First-principles data

Compound  Space group  System  Method  Remark  Surface energy per unit area [J m-2]
double perovskite Sc2MnNiO6  -  (010) surface, film 8.0 angstroms in thickness  PET-OMat-S (machine-learned potential)  not the ground state  1.5
TaRh2Al  #139  (100) surface, film 6.1 angstroms in thickness  DFT-LDA  doubtful: it includes the strain energy of another functional's geometry  2.7
SrCo2Sb2  #139  (101) surface, film 8.0 angstroms in thickness  HISS  doubtful: it includes the strain energy of another functional's geometry  0.3
Mn3B2  #127  (101) surface, film 7.7 angstroms in thickness  HISS  doubtful: it includes the strain energy of another functional's geometry  2.3
BaSr4Ca8  #12  (110) surface, film 10.3 angstroms in thickness  optB88-vdW  doubtful: it includes the strain energy of another functional's geometry  0.5
ordered In0.8Al0.2P0.4As0.6  #8  (010) surface, film 4.2 angstroms in thickness  r2SCAN+D4+SOC  doubtful: it includes the strain energy of another functional's geometry  0.6
Pb4SnSe5  #12  (100) surface, film 12.4 angstroms in thickness  GGA-PBEsol  -  0.4
Ru2RhNi2Al5  #99  (110) surface, film 8.4 angstroms in thickness  HSE  doubtful: it includes the strain energy of another functional's geometry  2.2
Zr2RhAu6  #12  (010) surface, film 7.7 angstroms in thickness  r2SCAN+SOC  doubtful: it includes the strain energy of another functional's geometry  1.6
CoAl  #198  (001) surface, film 6.8 angstroms in thickness  r²SCAN  doubtful: it includes the strain energy of another functional's geometry  2.1
PdNiGe  #189  (10-10) surface, film 10.8 angstroms in thickness  GGA-PBEsol  -  1.8
Hf4FeSi  P4/mcc  (101) surface, 8.2 Å film  DFT-LDA  doubtful: it includes the strain energy of another functional's geometry  2.4
CaRh2GaSi  P4/nmm  (100) surface, 8.2 Å film  MACE-MPA-0 (machine-learned potential)  -  1.2
IrSi  #14  (010) surface, film 6.8 angstroms in thickness  GGA-PBEsol  -  2.2
Rh2CoSe6  #12  (110) surface, film 14.3 angstroms in thickness  HISS  doubtful: it includes the strain energy of another functional's geometry  1.3
InGaNSb  #31  (100) surface, film 7.6 angstroms in thickness  r²SCAN  -  0.3